Calculated properties

HfTaNbTiO8 (Cmm2, no. 35) | SevenNet-l3i5 (machine-learned potential) | formation enthalpy -2.88 eV per atom
AlCl3 (aluminium chloride) (R-3c, no. 167), V_Cl^0, Cl-rich environment, 32 atoms per supercell | SevenNet-l3i5 (machine-learned potential) | ΔEf 1.93 eV